Q: What does HISS give for neutral antisite rhodium on the sulfur sublattice (Rh(S)) (site 2 of 4) in kingstonite (Rh3S4) (42-atom cell)?
A: The electronic DOS in a window of about ±0.4 eV centered on the Fermi energy is 0.183 states/eV per atom.

Task: estimate the MS1 result for neutral antisite silver on the nickel sublattice (Ag(Ni)) in Mg2NiAg intermetallic (space group P4/mmm) (32-atom cell).
Answer: electronic DOS in a window of about ±0.4 eV centered on the Fermi energy 0.404 states/eV per atom

Task: estimate the DFT-r2SCAN result for Cd substituting for Ag (next to 6 Ag, 3 Co and 3 Ni) in Co5Ni3Ag2 (space group P3m1) (12.5% Cd).
Answer: electronic DOS in a window of about ±0.4 eV centered on the Fermi energy 0.769 states/eV per atom, spin polarisation in the vicinity of the Fermi level -62.92 %, net spin magnetization integrated over the cell 43.12 Bohr magnetons and largest atomic spin magnetic moment 1.894 Bohr magnetons

Q: What does DFT-PBEsol give for a neutral vacant zinc site (Va(Zn)) in Y3Rh2AuZn3 intermetallic (space group P31m) (27-atom cell)?
A: The electronic DOS in a window of about ±0.4 eV centered on the Fermi energy is 0.578 states/eV per atom.